DFT results

Calculations on monoclinic SrScS₂Cl in #12 with HSE06 yield a computed band gap of 3.0 eV. Calculations on monoclinic magnesium iron oxide (MgFe₂O₃) in #12 (at 1.5 GPa) with optB88-vdW (remark: not the ground state) yield a computed band gap of 0.0 eV.